Computed values

Calculations on the (100) surface of YMn2Ge2 (I4/mmm) (5.8 Å film) with r2SCAN yield a magnetic moment per atom of 1.63 μ_B/atom.
Calculations on the Mn-Ir compound MnIr5 (Cmmm) with rMS-RPBEl yield a magnetic moment per atom of 0.34 μ_B/atom.
Calculations on a (010)-oriented surface of Fe-Co-Ga compound FeCo6Ga5 (Cmmm) (6.0 Å slab) with PBEsol yield a magnetic moment per atom of 0.54 μ_B/atom.
Calculations on a (11-20)-oriented surface of barium vanadium fluoride BaV2F6 (P-31m) (5.5 Å slab) with HSE06 (remark: not the ground state) yield a magnetic moment per atom of 0.67 μ_B/atom.
Calculations on the (11-20) surface of O3-NaCoO2 (R-3m) (5.8 Å film) with HSE06 yield a magnetic moment per atom of 0.50 μ_B/atom.
Calculations on a (100)-oriented surface of U-Ir-Sn compound U2Ir2Sn (P4/mbm) (11.4 Å slab) with LDA yield a magnetic moment per atom of 0.53 μ_B/atom.
With PBEsol, we obtain for a (110)-oriented surface of Ta-Rh-Co-Zn compound TaRhCoZn (F-43m) (4.2 Å slab) a magnetic moment per atom of 0.00 μ_B/atom.
Calculations on the lanthanum iron silicide LaFe2Si (R3m) with mBEEF yield a magnetic moment per atom of 0.69 μ_B/atom.
Calculations on a (100)-oriented surface of Co-Pt-Ni compound Co2Pt5Ni3 (C2/m) (4.1 Å slab) with r2SCAN yield a magnetic moment per atom of 0.98 μ_B/atom.
Calculations on a (001)-oriented surface of Mn-Fe compound Mn5Fe2 (C2/c) (15.6 Å slab) with PBEsol (remark: doubtful) yield a magnetic moment per atom of 0.10 μ_B/atom.
With LDA, we obtain for a (001)-oriented surface of Co-Pt compound CoPt2 (Cmcm) (7.6 Å slab) a magnetic moment per atom of 0.83 μ_B/atom.
With r2SCAN, we obtain for a (100)-oriented surface of europium platinum germanide EuPtGe3 (I4mm) (8.9 Å slab) a magnetic moment per atom of 1.36 μ_B/atom.
Calculations on a (11-20)-oriented surface of Co-Ni-Cu compound CoNiCu2 (R3m) (7.4 Å slab) with SOGGA yield a magnetic moment per atom of 0.57 μ_B/atom.
Calculations on a (110)-oriented surface of Mn-Zn-Ga compound Mn2ZnGa (Fm-3m) (4.1 Å slab) with PBEsol yield a magnetic moment per atom of 1.52 μ_B/atom.
With LDA (VWN), we obtain for NbRu2Fe (P4/mmm) a magnetic moment per atom of 0.99 μ_B/atom.
With HSE06, we obtain for the hafnium vanadium oxide HfVO4 (P2/c) a magnetic moment per atom of 0.17 μ_B/atom.
Calculations on the Co-Ni-Cu compound CoNi2Cu2 (P-3m1) with vdW-DF-cx yield a magnetic moment per atom of 0.55 μ_B/atom.
With PBEsol, we obtain for the Zr-Hf-Ta-Co compound ZrHf2Ta2Co (I-4m2) a magnetic moment per atom of 0.00 μ_B/atom.
Measurements on FePt (L1_0, P4/mmm) find a saturation moment per atom of 1.7 μB (approximate value, magnetometry). With rev-vdW-DF2, we obtain for iron platinum (FePt) (C2/m) a magnetic moment per atom of 1.58 μ_B/atom.
With HSE06, we obtain for a (010)-oriented surface of Rh-Ni-Al compound Rh6NiAl5 (Cmmm) (6.3 Å slab) a magnetic moment per atom of 0.16 μ_B/atom.
With r2SCAN, we obtain for a (100)-oriented surface of scandium cobalt nickel germanide ScCoNiGe2 (I-4m2) (7.6 Å slab) a magnetic moment per atom of 0.03 μ_B/atom.
Calculations on TaNbCo4Al2 (P4/mmm) with LDA yield a magnetic moment per atom of 0.43 μ_B/atom.
Calculations on the (100) surface of Mg4NiO5 (C2/m) (12.8 Å film) with r2SCAN yield a magnetic moment per atom of 0.20 μ_B/atom.
Calculations on a (001)-oriented surface of Cr-Al compound CrAl8 (I4/mmm) (3.9 Å slab) with PBEsol yield a magnetic moment per atom of 0.34 μ_B/atom.
Calculations on a (100)-oriented surface of thallium copper bismuth chloride TlCuBiCl6 (C2) (3.5 Å slab) with HSE06 yield a magnetic moment per atom of 0.11 μ_B/atom.
Calculations on a slab model of the (0001) surface of scandium iridium silicide Sc4Ir2Si (~15 Å thick, indexed on the ordered crystal's axes, outermost Sc replaced by Ti) with PBEsol yield a magnetic moment per atom of 0.08 μ_B/atom.
With AM05, we obtain for a (100)-oriented surface of Co-Ni-Al compound Co2Ni3Al2 (C2/m) (3.7 Å slab) a magnetic moment per atom of 0.54 μ_B/atom.
With PBEsol, we obtain for a (11-20) film of RuAgCu2 (about 8 Å thick) a magnetic moment per atom of 0.05 μ_B/atom.
Calculations on the Fe-Co-Al compound FeCo2Al3 (P4/mmm) with PBEsol yield a magnetic moment per atom of 0.06 μ_B/atom.
With HSEsol, we obtain for a (101)-oriented surface of Y-Mn-Ga compound YMn2Ga4 (I4/mmm) (12.1 Å slab) a magnetic moment per atom of 1.07 μ_B/atom.
With optB88-vdW, we obtain for RuPt2O6 (P-31m) a magnetic moment per atom of 0.20 μ_B/atom.
Calculations on a (100)-oriented surface of nickel zinc oxide Ni4ZnO5 (C2/m) (8.5 Å slab) with PBEsol (remark: not the ground state; doubtful) yield a magnetic moment per atom of 0.35 μ_B/atom.